Computed values

With rev-vdW-DF2, we obtain for an ordered monolayer of the phosphonic acid C18H39O3P (R-PO(OH)2 → RPO3H* + ½ H2, R = octadecyl) on clean Mo(110) (surface density 4.09 molecules per nm², 2 in each cell) (remark: this kind of calculation missed its lab check; such tilts were far too large) an average inclination of the tails to the substrate normal of 46.5 degrees. With rev-vdW-DF2, we obtain for an ordered monolayer of the alcohol C18H38O (R-OH → RO* + ½ H2, R = octadecyl) on bare Cu(111) (5.21 molecules per nm², 2 per cell) (remark: this kind of calculation missed its lab check; such tilts were far too large) an average inclination of the tails to the substrate normal of 31 degrees. Calculations on an ordered monolayer of the thiol C11H24S (R-SH → RS* + H*, R = undecyl, H* on a surface anion) on (001) face of bare monoclinic HfO2 (surface density 2.53 molecules per nm², 2 in each cell) with rev-vdW-DF2 (remark: this kind of calculation missed its lab check; such tilts were far too large; includes a rearrangement of the surface) yield an average inclination of the tails to the substrate normal of 65 degrees. With rev-vdW-DF2, we obtain for an ordered monolayer of the phosphonic acid C4H11O3P (R-PO(OH)2 → RPO3H* + ½ H2, R = butyl) on clean TiN(100) surface (surface density 3.2 molecules per nm², 2 in each cell) (remark: this kind of calculation missed its lab check; such tilts were far too large) an average inclination of the tails to the substrate normal of 66 degrees. Calculations on an ordered monolayer of the thiol C6H5F9S (R-SH → RS* + H*, R = 1H,1H,2H,2H-perfluorohexyl, H* on a surface anion) on bare Cu2O(111) (2.15 molecules per nm², 2 per cell) with rev-vdW-DF2 (remark: this kind of calculation missed its lab check; such tilts were far too large; a non-stoichiometric surface may be more stable; includes a rearrangement of the surface) yield an average inclination of the tails to the substrate normal of 63 degrees. With rev-vdW-DF2, we obtain for an ordered monolayer of the carboxylic acid C13H26O2 (R-COOH → RCOO* + ½ H2, R = dodecyl) on bare W(110) (4.04 molecules per nm², 2 per cell) (remark: this kind of calculation missed its lab check; such tilts were far too large) an average inclination of the tails to the substrate normal of 44 degrees. With rev-vdW-DF2, we obtain for an ordered monolayer of the sulfonic acid C6H6O3S (R-SO3H → RSO3* + H*, R = phenyl, H* on a surface anion) on bare (0001) surface of α-Al2O3 (surface density 5.11 molecules per nm², 2 in each cell) (remark: this kind of calculation missed its lab check; such tilts were far too large; includes a rearrangement of the surface) an average inclination of the tails to the substrate normal of 2 degrees. Calculations on an ordered monolayer of the aminosilane C15H35NOSi (O-H* + R-SiMe2(NMe2) → O-SiMe2R* + HNMe2, R = 11-hydroxyundecyl) on α-cristobalite SiO2(101) (4.9 single silanols/nm²) (surface density 2.45 molecules per nm², 2 in each cell) with rev-vdW-DF2 (remark: this kind of calculation missed its lab check; such tilts were far too large) yield an average inclination of the tails to the substrate normal of 62 degrees. Calculations on an ordered monolayer of the thiol C11H25NS (R-SH → RS* + ½ H2, R = 11-aminoundecyl) on clean Au(111) (surface density 5.49 molecules per nm², 2 in each cell) with rev-vdW-DF2 (remark: this kind of calculation missed its lab check; without the metal adatoms that real thiolates bind; such tilts were far too large; without the herringbone reconstruction) yield an average inclination of the tails to the substrate normal of 26 degrees. With rev-vdW-DF2, we obtain for an ordered monolayer of the alkyne C6H10 (Si-H* + R-C≡CH → Si-CH=CHR*, R = butyl) on Si(111), with one H on each top Si atom (3.91 molecules per nm², 2 per cell) (remark: this kind of calculation missed its lab check; such tilts were far too large) an average inclination of the tails to the substrate normal of 51 degrees. Calculations on an ordered monolayer of the phosphonic acid C12H27O3P (R-PO(OH)2 → RPO3H* + ½ H2, R = dodecyl) on clean Rh(111) (surface density 4.6 molecules per nm², 2 in each cell) with rev-vdW-DF2 (remark: this kind of calculation missed its lab check; such tilts were far too large) yield an average inclination of the tails to the substrate normal of 33.5 degrees. With rev-vdW-DF2, we obtain for an ordered monolayer of the thiol C11H24S (R-SH → RS* + H*, R = undecyl, H* on a surface anion) on (-111) face of bare monoclinic ZrO2 (surface density 4.51 molecules per nm², 2 in each cell) (remark: this kind of calculation missed its lab check; such tilts were far too large; protons moved, so the layer isn't quite the equation's product) an average inclination of the tails to the substrate normal of 41.5 degrees. With rev-vdW-DF2, we obtain for an ordered monolayer of the carboxylic acid C19H38O2 (R-COOH → RCOO* + H*, R = octadecyl, H* on a surface anion) on bare (101)-oriented anatase TiO2 substrate (surface density 5.17 molecules per nm², 2 in each cell) (remark: this kind of calculation missed its lab check; such tilts were far too large) an average inclination of the tails to the substrate normal of 26 degrees. Calculations on an ordered monolayer of the carboxylic acid C5H10O2 (R-COOH → RCOO* + ½ H2, R = butyl) on bare Ru(0001) (4.54 molecules per nm², 2 per cell) with rev-vdW-DF2 (remark: this kind of calculation missed its lab check; such tilts were far too large) yield an average inclination of the tails to the substrate normal of 51.5 degrees. With rev-vdW-DF2, we obtain for an ordered monolayer of the carboxylic acid C19H38O2 (R-COOH → RCOO* + ½ H2, R = octadecyl) on clean Ta(110) (surface density 3.72 molecules per nm², 2 in each cell) (remark: this kind of calculation missed its lab check; such tilts were far too large; a carboxylate has bent over, and binds through its carbon too) an average inclination of the tails to the substrate normal of 49.5 degrees. With rev-vdW-DF2, we obtain for an ordered monolayer of the carboxylic acid C13H26O2 (R-COOH → RCOO* + ½ H2, R = dodecyl) on clean Ag(111) (surface density 3.97 molecules per nm², 2 in each cell) (remark: this kind of calculation missed its lab check; such tilts were far too large) an average inclination of the tails to the substrate normal of 46 degrees.